According to DFT (PBEsol), antifluorite diiridium phosphide has a ΔEf of -0.4 eV per atom.
At the r2SCAN meta-GGA level, Ti2Co2Ir2BeZn [R-3m, No. 166] shows a ΔEf of -0.6 eV per atom.
According to r2SCAN+U, Cs2CoReO6 [P1, No. 1] has a ΔEf of -1.8 eV per atom.
At the r2SCAN meta-GGA level, Ti3InO [Pm-3m, No. 221] shows a ΔEf of -1.2 eV per atom.
According to r2SCAN meta-GGA, AcTaO4 [Pca21, No. 29] has a ΔEf of -3.5 eV per atom.
According to r2SCAN meta-GGA, PtSi2 [P4/mmm, No. 123] has a ΔEf of 0.0 eV per atom.
According to r2SCAN+rVV10, mercuric iodate [P21/c, No. 14] has a ΔEf of -0.4 eV per atom.
At the HSE06 hybrid DFT level, Cs4B6Bi3Sb8 [F23, No. 196] shows a ΔEf of -0.2 eV per atom.
At the r2SCAN meta-GGA level, Pr3HfAs2F7 [P-3m1, No. 164] shows a ΔEf of -3.5 eV per atom.
According to r2SCAN meta-GGA, LiRu7N [Amm2, No. 38] has a ΔEf of -0.1 eV per atom.
According to r2SCANh, RbHg2GaO4 [P42/n] has a ΔEf of -1.0 eV per atom.
At the DFT (PBEsol) level, Ti2VC3 [P63/mmc, No. 194] shows a ΔEf of -0.8 eV per atom.
At the HSE06+D3 level, Ag2ZnGeTe4 [I-4] shows a ΔEf of -0.2 eV per atom.
According to r2SCAN meta-GGA, Mg4Al11Ge4BN20 [P1] has a ΔEf of -1.2 eV per atom.
According to r2SCAN meta-GGA, ullmannite-type IrSbSe [P213, No. 198] has a ΔEf of -0.5 eV per atom.
According to r2SCAN meta-GGA, Zn4GeO6 [P3, No. 143] has a ΔEf of -1.7 eV per atom.